Formula	Method	Initial-state Sb-Cl bond length for the ligand that is lost [Å]	Total Mayer-Wiberg bond order to the leaving ligand	Relaxed force constant of the cleaved bond, before cleavage [N/m]	q_Bader(LG), reactant (LG = leaving group) [e]	Unrelaxed electronic dissociation energy [kJ/mol]
the gas-phase reaction SbH2Cl → SbH2 + Cl	PBE0-D3(BJ)	2.357	0.85	213	-0.56	326